Simulation summary

Task: estimate the TM result for the (001) facet of YbPtGe (space group Pnma, #62) (3.7 Å thick layer).
Answer: density of states within about 0.2 eV of the Fermi level 0.404 states/eV per atom

Task: estimate the r²SCAN result for a neutral native F interstitial in RaWF$_6$ (space group R-3m, #166) (pure-element reservoirs, 24-atom supercell).
Answer: formation energy -3.91 eV

When undoped Sb2S3 (orthorhombic, Pnma) is measured, the band gap is 1.72 eV (298 K, direct).
Task: estimate the DD-r2SCANH result for a vanadium substitutional on Sb (3-fold site) in stibnite antimony sulfide (doped with 12.5% vanadium).
Answer: calculated widest gap near the Fermi level 1.192 eV, calculated gap between filled and empty levels 1.192 eV, net spin moment of the cell 2 μB and largest spin moment on one atom 1.894 μB

Q: What does GGA-PBEsol give for FePtPd$_6$Ni$_8$ (space group Cmmm, #65)?
A: The bulk modulus is 217 GPa.